First-principles data

Within r2SCAN+rVV10, the reaction O-H* + SiH3(NsBu2) → O-SiH2(NsBu2)* + H2 (first ligand exchange; NsBu2 = di-sec-butylamido) on α-cristobalite SiO2(101) with 4.9 single silanols per nm² (1.63 nm² cell) is found to have a vacuum-referenced highest occupied level of the unreacted slab of -8.31 eV, a vacuum-referenced LUMO level of the slab prior to the reaction of -1.60 eV and a Δμz per cell at the TS relative to the surface before reaction (z along the outward normal) of 0.43 e Å.